- β-Si3N4 (10-10) facet functionalized with NH2 at 4.5/nm² and NH at 4.5/nm², surface N atom (bonded to 3 H and Si; donating an H bond to Cl, donating 2 H bonds to N; level with the adsorbate-free surface's top heavy atom) beside reacted HCl (split into Cl (with no bond to the surface) and H (on N)), coverage 0.76 × 10¹⁴ cm⁻²: r2SCAN ΔSCF on r2SCAN+rVV10 geometries (remark: its lab check passed, but had no case like this; other products may be lower) E_B(N 1s) (adsorbate-free surface E_vac = 0, calibrated to one experimental line) 404.19 eV, XPS chemical shift of N 1s from the substrate component 2.85 eV, initial-state term of ΔE_B(N 1s) relative to the substrate line 1.94 eV, N 1s final-state shift vs. the substrate line 0.91 eV
- (101)-oriented α-cristobalite SiO2 with a single-silanol surface concentration of 4.9 × 10¹⁴ cm⁻², N atom (in C6H20GeHfN3O3; bonded to 2 C and Hf; one of 3 alike) of the adsorbed product of the step Ge-O-H* + Hf(NMe2)4 → Ge-O-Hf(NMe2)3* + HNMe2 (earlier: GeCl4 binds at O-H and loses Cl as HCl, then H2O replaces the grafted group's Cl with OH, releasing HCl (three times)), coverage 0.61 × 10¹⁴ cm⁻²: HSE06 ΔSCF on r2SCAN+rVV10 geometries (remark: its lab check passed, but had no case like this; the product may have lower forms) E_B(N 1s) (adsorbate-free surface E_vac = 0, calibrated to one experimental line) 402.96 eV
- pristine TiN(100), N atom (in C9H24HfN3; bonded to 2 C and Hf) of the adsorbed product of the step Hf(NEtMe)4 → Hf(NEtMe)3* + NEtMe*, coverage 0.86 × 10¹⁴ cm⁻²: RPBE ΔSCF on r2SCAN+rVV10 geometries (remark: its lab check passed, but had no case like this; the product may have lower forms; the hole is probably overscreened in this small cell) N 1s core-electron binding energy (CEBE) from E_F on a scale anchored to one measured line 399.04 eV, XPS chemical shift of N 1s from the substrate component 1.82 eV